Crystal & Case & Theory & Remark & Hf 4f7/2 BE (vs. E$_{vac}$ of the adsorbate-free surface, one-point calibration to experiment) [eV] \\
\hline
hydroxylated monoclinic HfO$_{2}$($\bar{1}$11) surface (2.3 terminal OH/nm², 2.3 bridging OH/nm²) & Hf atom (in Br3Hf; bonded to 3 Br, and to 3 O of the surface) of reacted HfBr4 (split into Br3Hf (on Hf and O) and Br (on Hf)), at a coverage of 0.76/nm² & HSE06 ΔSCF on r2SCAN+rVV10 geometries & its lab check passed, but had no case like this; its calibration, in a metal, may not carry over; other products may be lower; less sure for a transition metal in a compound & 22.21 \\